Relaxed structures from a DFT study of the reaction CH3* → CH2* + H* (decomposition of an adsorbed fragment; the group's H moves to a surface Ga atom that is two bonds from its site, and its C atom bonds to a surface Sb atom that is bonded to its site) at two bonded surface atoms (Ga-CH3 and Sb-H) on otherwise clean GaSb(110)

They can include metastable forms and reference structures, such as a clean host or a free molecule. Learned potentials proposed many of the starting structures, and made any amorphous part.

A slab (CGa30H16Sb30), relaxed in r2SCAN+rVV10 with the first 24 atoms held:
77
Lattice="12.9505 0 0 0 12.2098 0 0 0 25" pbc="T T F"
H 2.158 3.586 6
H 6.475 3.586 6
H 10.792 3.586 6
H 2.158 9.691 6
H 6.475 9.691 6
H 10.792 9.691 6
H 0 0.906 6.123
H 4.317 0.906 6.123
H 8.634 0.906 6.123
H 0 7.011 6.123
H 4.317 7.011 6.123
H 8.634 7.011 6.123
Ga 0 0 7.404
Ga 4.317 0 7.404
Ga 8.634 0 7.404
Sb 2.158 4.579 7.404
Sb 6.475 4.579 7.404
Sb 10.792 4.579 7.404
Ga 0 6.105 7.404
Ga 4.317 6.105 7.404
Ga 8.634 6.105 7.404
Sb 2.158 10.684 7.404
Sb 6.475 10.684 7.404
Sb 10.792 10.684 7.404
Ga 2.159 2.961 9.499
Ga 6.473 2.974 9.518
Ga 10.792 2.97 9.52
Ga 2.167 9.078 9.52
Ga 6.472 9.076 9.516
Ga 10.788 9.077 9.516
Sb -0.001 1.44 9.579
Sb 4.318 1.441 9.578
Sb 8.63 1.45 9.571
Sb 4.318 7.545 9.587
Sb 0.002 7.56 9.569
Sb 8.632 7.552 9.577
Sb 2.166 4.494 11.659
Sb 6.474 4.483 11.701
Sb 10.787 4.486 11.705
Ga 4.329 6.026 11.738
Ga 8.626 6.019 11.713
Ga 12.946 6.011 11.691
Sb 2.163 10.566 11.723
Sb 6.481 10.575 11.707
Sb 10.779 10.585 11.702
Ga 0.001 12.099 11.706
Ga 4.322 12.104 11.706
Ga 8.628 12.125 11.701
Sb 4.352 1.462 13.846
Sb 8.617 1.479 13.841
Sb 12.94 1.46 13.845
Ga 2.171 2.942 13.801
Sb 12.944 7.597 13.821
Ga 10.785 3.005 13.921
Ga 6.479 3.058 13.949
Sb 4.336 7.487 13.924
Sb 8.616 7.55 13.877
Ga 2.219 9.076 13.948
Ga 6.442 9.09 13.924
Ga 10.764 9.109 13.921
Ga 12.771 5.638 15.519
Ga -0.001 11.664 15.517
Ga 4.321 11.67 15.527
Ga 8.636 11.684 15.512
Ga 8.591 5.547 15.576
Sb 2.218 4.605 15.873
Ga 4.541 6.053 16.163
Sb 6.463 4.238 16.312
Sb 10.748 4.236 16.312
Sb 2.157 10.391 16.28
Sb 6.486 10.389 16.267
Sb 10.788 10.384 16.271
H 1.972 3.495 17.147
C 4.318 7.106 17.817
H 3.422 7.725 17.771
H 5.186 7.753 17.956
H 4.245 6.428 18.669

A slab (CGa30H16Sb30), relaxed in r2SCAN+rVV10 with the first 24 atoms held:
77
Lattice="12.9505 0 0 0 12.2098 0 0 0 25" pbc="T T F"
H 2.158 3.586 6
H 6.475 3.586 6
H 10.792 3.586 6
H 2.158 9.691 6
H 6.475 9.691 6
H 10.792 9.691 6
H 0 0.906 6.123
H 4.317 0.906 6.123
H 8.634 0.906 6.123
H 0 7.011 6.123
H 4.317 7.011 6.123
H 8.634 7.011 6.123
Ga 0 0 7.404
Ga 4.317 0 7.404
Ga 8.634 0 7.404
Sb 2.158 4.579 7.404
Sb 6.475 4.579 7.404
Sb 10.792 4.579 7.404
Ga 0 6.105 7.404
Ga 4.317 6.105 7.404
Ga 8.634 6.105 7.404
Sb 2.158 10.684 7.404
Sb 6.475 10.684 7.404
Sb 10.792 10.684 7.404
Ga 2.158 2.965 9.512
Ga 6.474 2.962 9.509
Ga 10.795 2.971 9.516
Ga 2.151 9.079 9.523
Ga 6.474 9.073 9.51
Ga 10.804 9.077 9.517
Sb 0.001 1.44 9.584
Sb 4.313 1.438 9.583
Sb 8.637 1.449 9.566
Sb 0.004 7.542 9.585
Sb 4.313 7.556 9.568
Sb 8.639 7.559 9.571
Sb 2.162 4.504 11.682
Sb 6.49 4.482 11.684
Sb 10.793 4.474 11.702
Ga 4.337 6.009 11.684
Ga 8.646 6.017 11.698
Ga 12.934 6.019 11.73
Sb 2.146 10.553 11.74
Sb 6.477 10.592 11.686
Sb 10.793 10.585 11.706
Ga 0.006 12.12 11.728
Ga 4.299 12.099 11.713
Ga 8.638 12.114 11.685
Sb 8.661 1.448 13.827
Ga 2.218 2.98 13.848
Sb 4.322 7.558 13.813
Sb 0.007 1.496 13.874
Sb 4.365 1.454 13.862
Ga 6.52 3.003 13.888
Ga 10.783 3.044 13.949
Sb 12.906 7.493 13.9
Sb 8.627 7.557 13.852
Ga 6.475 9.108 13.892
Ga 10.807 9.097 13.918
Ga 2.11 9.051 13.967
Ga 8.582 5.54 15.517
Ga 4.319 11.644 15.526
Ga 0.002 11.672 15.528
Ga 8.642 11.66 15.51
Ga 4.644 5.907 15.8
Sb 1.713 4.482 16.036
Ga 12.502 6.062 16.091
Sb 6.495 4.188 16.264
Sb 10.661 4.233 16.307
Sb 2.155 10.375 16.293
Sb 6.483 10.356 16.256
Sb 10.797 10.372 16.273
C 3.143 5.788 17.031
H 1.622 3.241 17.202
H 2.585 6.709 17.193
H 12.777 6.953 17.342
H 3.395 5.308 17.976

A slab (CGa30H16Sb30), relaxed in r2SCAN+rVV10 with the first 24 atoms held:
77
Lattice="12.9505 0 0 0 12.2098 0 0 0 25" pbc="T T F"
H 2.158 3.586 6
H 6.475 3.586 6
H 10.792 3.586 6
H 2.158 9.691 6
H 6.475 9.691 6
H 10.792 9.691 6
H 0 0.906 6.123
H 4.317 0.906 6.123
H 8.634 0.906 6.123
H 0 7.011 6.123
H 4.317 7.011 6.123
H 8.634 7.011 6.123
Ga 0 0 7.404
Ga 4.317 0 7.404
Ga 8.634 0 7.404
Sb 2.158 4.579 7.404
Sb 6.475 4.579 7.404
Sb 10.792 4.579 7.404
Ga 0 6.105 7.404
Ga 4.317 6.105 7.404
Ga 8.634 6.105 7.404
Sb 2.158 10.684 7.404
Sb 6.475 10.684 7.404
Sb 10.792 10.684 7.404
Ga 2.158 2.954 9.495
Ga 6.476 2.972 9.524
Ga 10.789 2.976 9.519
Ga 2.152 9.076 9.514
Ga 6.489 9.078 9.52
Ga 10.786 9.081 9.521
Sb 4.324 1.438 9.581
Sb 8.634 1.449 9.576
Sb 12.941 1.442 9.575
Sb 8.637 7.543 9.586
Sb 4.319 7.564 9.561
Sb 12.945 7.551 9.581
Sb 2.142 4.484 11.654
Sb 6.471 4.492 11.71
Sb 10.791 4.474 11.709
Ga 4.311 5.999 11.662
Ga 8.639 6.016 11.732
Ga 12.932 6.019 11.716
Sb 2.159 10.587 11.696
Sb 6.509 10.576 11.716
Sb 10.768 10.579 11.718
Ga 4.337 12.096 11.708
Ga 12.935 12.093 11.692
Ga 8.634 12.158 11.735
Sb 12.911 1.424 13.842
Ga 2.144 2.886 13.763
Sb 4.321 7.607 13.752
Sb 4.34 1.45 13.852
Sb 8.606 1.535 13.877
Sb 8.657 7.51 13.925
Sb 12.944 7.513 13.872
Ga 2.109 9.099 13.901
Ga 6.508 9.094 13.942
Ga 10.813 9.083 13.931
Ga 10.806 3.046 13.961
Ga 6.423 3.105 13.989
Ga 4.305 11.646 15.518
Ga 12.946 11.636 15.533
Ga 8.635 11.7 15.509
Ga 8.854 5.466 15.591
Sb 2.104 4.556 15.811
Ga 4.239 6.013 15.771
Ga 12.841 6.071 16.076
Sb 10.99 4.237 16.328
Sb 2.159 10.343 16.272
Sb 6.483 10.39 16.275
Sb 10.772 10.376 16.277
Sb 6.82 4.066 16.472
C 5.6 5.807 17.106
H 2.312 3.577 17.192
H 6.259 6.669 17.198
H 0.113 6.969 17.329
H 5.203 5.516 18.078
